HCl/GaAs(110)-(OH,H) with one OH on every top Ga and one H on every top As, coverage 0.74 per nm², reacted: split into Cl (on Ga) and OH2 (with OH from the surface, unbound), 1 Cl-H bond opened / HSE06-D3//r2SCAN+rVV10 (remark: not checked against measurements; the surface is metastable, as it has a lower form) / adsorption energy with surface reaction, referenced to the gas-phase molecule (exothermic negative) -1.42 eV
gas-phase dissociation Rh(hfac)(C2H4) → Rh(C2H4) + hfac, hfac: hexafluoroacetylacetonato / PBE0-D3(BJ)//ωB97X-D3(BJ) (remark: not checked against measurements) / energy required to break the bond at T = 0 K 3.71 eV
diamond cubic Si, Si_{i}-In_{Si} associate, charge 0, spin 1/2, about Cs symmetry, nucleus: In with 5 Si at 2.44 to 2.79 Å, part of the defect, 2.52 Å from the atom with the most spin / DD-PBE0 on HSE06 geometries (remark: probably depends on the cell's size) / spin-up minus spin-down electron count in the atom's Voronoi cell 0.030 electrons
monoclinic HfO2 [P21/c, no. 14], N_{O}-C_{O} associate, charge +2, spin 1/2, on the O site with 3 Hf at a mean 2.08 Å and the O site with 3 Hf at a mean 2.08 Å, about C1 symmetry, nucleus: C with 1 N at 1.24 Å and 2 Hf at 2.27 to 2.38 Å, part of the defect and with the most spin / PBEsol on HSE06 geometries / ¹³C Fermi contact term a 22.4 MHz / axial component b of the carbon-13 hyperfine tensor (A∥ = a + 2b) 35.9 MHz / spin-up minus spin-down electron count in the atom's Voronoi cell 0.380 electrons
Pbcn ZrO2 with 12.5% Mo on the cation sublattice and 6.25% of the cation sites left vacant for charge compensation, cell and ions relaxed to zero stress, single Zr26Mo4O64 SQS cell / HSE06 on r2SCAN+rVV10 geometries (remark: not checked against measurements) / HOMO energy relative to the polar Pca2_1 phase, anion-aligned -0.03 eV / ΔE_C relative to the polar Pca21 phase (aligned at the anions) -0.40 eV
hydroxylated α-cristobalite SiO2(101) (single silanols, 4.9 OH/nm²), reaction O-SiHCl2* + H → O-SiCl2* + H2 (hydrogen abstraction by a radical; following O-H* + SiHCl3 → O-SiHCl2* + HCl; the grafted Si is bonded to one O of the surface), 1.63 nm² surface cell / transition-state theory on HSE06-D3(BJ)//r2SCAN+rVV10 with a CCSD(T) cluster correction (remark: not checked against measurements) / log10 of the barrier-crossing rate in s⁻¹ per vacant site from the gas phase at 100 °C and 1 Torr 3.8 / log10 of the barrier-crossing rate in s⁻¹ per vacant site from the gas phase at 200 °C and 1 Torr 4.3 / log10 of the barrier-crossing rate in s⁻¹ per vacant site from the gas phase at 300 °C and 1 Torr 4.6 / log10 of the barrier-crossing rate in s⁻¹ per vacant site from the gas phase at 400 °C and 1 Torr 4.9
amorphous In-Ga-Zn oxide (In:Ga:Zn = 5:1:6), Zn atom (bonded to 4 O; 3.16 Å from the defect) at interstitial H (charge -1; as H on metal; nearest metals Zn at 1.7 Å, Zn at 1.8 Å, Zn at 2.7 Å, Zn at 3.1 Å and Zn at 3.2 Å) / r2SCAN meta-GGA (remark: such values missed their lab check; a learned potential made the glass; usually not the lowest form at this charge) / electric quadrupole interaction constant C_Q(⁶⁷Zn) 23.9 MHz / EFG tensor asymmetry 0.25
bond scission step BH2N(C(CH3)(NCH(CH3)2))(CH(CH3)2)(a) → BHN(C(CH3)(NCH(CH3)2))(CH(CH3)2)(a) + H(a) on the Cu(111) facet / rev-vdW-DF2 / B-H separation at the saddle point for the dissociating bond 1.88 Å / transition-state imaginary-mode wavenumber with immobile slab atoms, sign dropped 700 cm^-1 / net Bader charge of the adsorbate at the transition state -0.29 e / ZPE difference between transition state and initial state -0.10 eV
perovskite SrTiO3 with 1 Zr for Ti in 4 formula units, (110) film at 0% biaxial strain, space group P1, pseudocubic axes a ≤ b / r2SCAN+rVV10 (remark: this method missed its lab check; for one orientation of the dopants; the cell is polar, so this may be a frozen ferroelectric's response; r2SCAN+rVV10 missed a lab check of how strain shifts anatase's soft mode; omits the quantum motion that keeps real SrTiO3 non-polar) / soft phonon frequency for polarization along a 98 cm^-1 / frequency of the b-polarised soft phonon 100 cm^-1 / soft-mode frequency (E ∥ c) 159 cm^-1 / soft-mode fraction of the ionic dielectric constant along a 0.13 / soft-mode fraction of the ionic dielectric tensor component ε_ion,bb 0.11 / Δε_soft/ε_ion along c 0.13
cyclo[CH(SiI3)CHCHCHCH]* ⟶ cyclo[CH(SiI2)CHCHCHCH]* + I* on NiSi2(111) with Si termination / rev-vdW-DF2 (remark: this method missed its lab check) / activation barrier relative to the adsorbed reactant 0.69 eV / apparent activation barrier, referenced to the gas-phase reactant -1.00 eV
RuAl [Pm-3m, no. 221], Pd occupying the Al site at the (110) glide plane, sheared to the top of the [001] slip barrier, / r2SCAN meta-GGA (remark: this method probably overstates the magnetism) / net atomic charge of Pd from Bader analysis, site nearest the fault plane -0.32 e / d_min(Pd–X) at the site nearest the fault plane, X = any neighboring atom 2.483 Å / net atomic charge of Pd from Bader analysis, far from the fault -0.31 e / shortest interatomic distance to Pd at a site far from the fault 2.605 Å
rock salt GaN with In on 41.7% of the cation sites, stress-free, one quasi-random Ga28In20N48 cell / r2SCAN+rVV10 / effective coordination number around Ga 4.7 / mean bond length around Ga 2.062 Å / effective coordination number around In 5.8 / mean bond length around In 2.286 Å / effective coordination number around N 4.8 / mean bond length around N 2.136 Å